Simulation summary

formula  space group  case  measured  functional  result
beta-gallium oxide(100) slab  C2/m, no. 12  t_film = 18.2 Å  -  DFT-PBE  IP 7.03 eV
BiSbSe2Te  R3m  -  -  SevenNet-0+D3(BJ) (machine-learned potential)  polycrystalline shear modulus in the Voigt-Reuss-Hill approximation 14.95 GPa; isotropic Young's modulus in the Voigt–Reuss–Hill (VRH) scheme 40.39 GPa; single-crystal elastic constant C11 69.21 GPa; single-crystal elastic constant C12 34.95 GPa; single-crystal elastic constant C13 35.45 GPa; single-crystal elastic constant C33 56.54 GPa
diamond-cubic germanium  Fd-3m, no. 227  -  bulk modulus 77 GPa (diamond structure, single crystal)  GFN1-xTB (tight binding)  bulk modulus B 69 GPa
NbTiO4(100) slab  Cmmm, no. 65  t_film = 9.9 Å  -  DFT-PBE  calculated energy gap 0.00 eV